Computed values

aqueous [RuO(HO2)2(O2)(H2O)] (trigonal bipyramidal, triplet, ligand bound by 3 O, protonated at O ×2; ligand, in any protonation state: peroxide) was studied in B3LYP-D4/C-PCM with no outer waters (remark: a ligand is largely a radical, so the oxidation state is only formal), where its shortest bond length from Ru to the ligand's O equals 1.869 Å, its longest bond length from Ru to the ligand's O equals 2.035 Å, its bond length from Ru to oxo equals 1.689 Å and its bond length from Ru to water equals 2.145 Å.